DFT results

Compound & Symmetry & Method & Remark & Mixing energy relative to Au$_{8}$In and Cu$_{8}$In in the C2/m structure [meV atom⁻¹] \\
\hline
Cu$_{7}$AuIn & Imm2 & r2SCAN & doubtful: it includes the strain energy of another functional's geometry & -14.52 \\